SOGGA predicts that orthorhombic HfZr$_{2}$Ni$_{4}$Ge$_{2}$Si$_{2}$ (#71) has a DOS within ~0.4 eV of E$_{F}$ of 0.402 states/eV per atom.
vdW-DF2 predicts that rhombohedral Sc-Bi compound ScBi (#166) (on the lattice of AmBi) has a DOS within ~0.4 eV of E$_{F}$ of 0.501 states/eV per atom.